{"formula": "loss of H⁺ from [VOCl₂(H₂O)₃]⁺ to give [VOCl₂(OH)(H₂O)₂] in water", "xc": "DLPNO-CCSD(T)/CBS//B3LYP-D4 plus ωB97M-V/SMD solvation with no outer waters and a literature proton hydration energy", "remark": "the same calculation in ωB97M-V/SMD missed its lab check; the method's mean absolute error on like measurements is 4.4 log units", "acid dissociation exponent at 25 °C": -10.3}
{"formula": "the aqueous equilibrium [Fe(C2H9N2)(OH)(H2O)4]³⁺ ⇌ [Fe(C2H8N2)(OH)(H2O)3]²⁺ + H2O + H⁺", "case": "ligand, in any protonation state: ethylenediamine", "xc": "r2SCAN-D4/SMD//B3LYP-D4 with 12 explicit outer waters", "remark": "the same calculation in ωB97M-V/SMD missed its lab check; the method's mean absolute error on like measurements is 2.6 log units", "acid dissociation exponent at 25 °C": 0.5}
{"formula": "dissociation of aqueous [CoF₂(H₂O)₄] into H⁺ and [CoF₂(OH)(H₂O)₃]⁻", "xc": "r2SCAN-D4/SMD//B3LYP-D4 with 12 explicit outer waters", "remark": "the same calculation in ωB97M-V/SMD missed its lab check; the method's mean absolute error on like measurements is 2.6 log units", "acid dissociation exponent at 25 °C": 8.0}
{"formula": "the aqueous equilibrium [Ce(C2H3O2)(H2O)7]²⁺ ⇌ [Ce(C2H3O2)(OH)(H2O)5]⁺ + H2O + H⁺", "case": "ligand, in any protonation state: acetate", "xc": "ωB97M-V/SMD//B3LYP-D4 with no outer waters and a literature proton hydration energy", "remark": "this method missed its lab check; the method's mean absolute error on like measurements is 4.1 log units", "acid dissociation exponent at 25 °C": 7.9, "standard free energy of reaction (ΔG°_r, 25 °C) [kJ/mol]": 45.0}
{"formula": "[Hg(NH₃)(H₂O)₅]²⁺ = [Hg(NH₃)(OH)(H₂O)₂]⁺ + 2 H₂O + H⁺ (aqueous)", "xc": "ωB97M-V/SMD//B3LYP-D4 with 12 explicit outer waters", "remark": "this method missed its lab check; the method's mean absolute error on like measurements is 1.6 log units", "acid dissociation exponent at 25 °C": 3.0, "standard free energy of reaction (ΔG°_r, 25 °C) [kJ/mol]": 16.9}
{"formula": "the aqueous equilibrium [PO(OH)3] ⇌ [PO2(OH)2]⁻ + H⁺", "xc": "ωB97M-V/C-PCM//B3LYP-D4 with no outer waters and a literature proton hydration energy", "remark": "the same calculation in ωB97M-V/SMD missed its lab check", "acid dissociation exponent at 25 °C": 1.3}
{"formula": "aqueous protolysis reaction [In(NH₃)₂(H₂O)₄]³⁺ ⇄ [In(NH₃)₂(OH)(H₂O)₃]²⁺ + H⁺", "xc": "LC-ωPBE-D3(BJ)/SMD//B3LYP-D4 with no outer waters and a literature proton hydration energy", "remark": "the same calculation in ωB97M-V/SMD missed its lab check; the method's mean absolute error on like measurements is 4.1 log units", "acid dissociation exponent at 25 °C": 2.7}
{"formula": "aqueous equilibrium [CoF5(H2O)]²⁻ ⇌ [CoF5(OH)]³⁻ + H⁺", "xc": "r2SCAN-D4/SMD//B3LYP-D4 with 12 explicit outer waters", "remark": "the same calculation in ωB97M-V/SMD missed its lab check; the method's mean absolute error on like measurements is 2.6 log units; a species may have a lower form", "acid dissociation exponent at 25 °C": 7.6}
{"formula": "loss of H⁺ from [Ga(C₆H₄O₂)(H₂O)₄]⁺ to give [Ga(C₆H₄O₂)(OH)(H₂O)₃] in water", "case": "ligand, in any protonation state: catecholate", "xc": "r2SCAN-D4/SMD//B3LYP-D4 with no outer waters and a literature proton hydration energy", "remark": "the same calculation in ωB97M-V/SMD missed its lab check; the method's mean absolute error on like measurements is 4.0 log units", "acid dissociation exponent at 25 °C": 1.5}
{"formula": "the aqueous equilibrium [Zn(OH)2(H2O)3] ⇌ [Zn(OH)3(H2O)]⁻ + H2O + H⁺", "xc": "PBE0-D3(BJ)/SMD//B3LYP-D4 with 12 explicit outer waters", "remark": "the same calculation in ωB97M-V/SMD missed its lab check; the method's mean absolute error on like measurements is 2.2 log units", "acid dissociation exponent at 25 °C": 7.1}
{"formula": "acid dissociation [Y(OH)₃(H₂O)₄] ⇌ [Y(OH)₄(H₂O)₂]⁻ + H₂O + H⁺ in aqueous solution", "xc": "DLPNO-CCSD(T)/CBS//B3LYP-D4 plus ωB97M-V/SMD solvation with no outer waters and a literature proton hydration energy", "remark": "the same calculation in ωB97M-V/SMD missed its lab check; the method's mean absolute error on like measurements is 4.4 log units", "acid dissociation exponent at 25 °C": 13.5}
{"formula": "aqueous equilibrium [Zr(OH)(H2O)6]³⁺ + H2O ⇌ [Zr(OH)2(H2O)6]²⁺ + H⁺", "xc": "PBE0-D3(BJ)/SMD//B3LYP-D4 with 12 explicit outer waters", "remark": "the same calculation in ωB97M-V/SMD missed its lab check; the method's mean absolute error on like measurements is 2.2 log units; a structure keeps a stray imaginary mode", "acid dissociation exponent at 25 °C": 3.0}